First-principles data

orthorhombic Rh$_5$V (010) surface in Cmmm, 22.5 Å thick; PBEsol; surface energy: 2.54 J/m2
rhombohedral Ag$_2$Mg$_2$Sn$_2$Sr (10-10) surface in R-3m, 5.4 Å thick; HSE06 (remark: doubtful: it includes the strain energy of another functional's geometry); surface energy: 0.83 J/m2
CoIr$_4$, (0001) surface slab, roughly 11 Å in thickness, corresponding to a {111} face of the cubic parent; LDA; work function: 5.83 eV
monoclinic Cu$_2$GeSeTe$_2$ in Cm; HSE12s; calculated band gap: 0.00 eV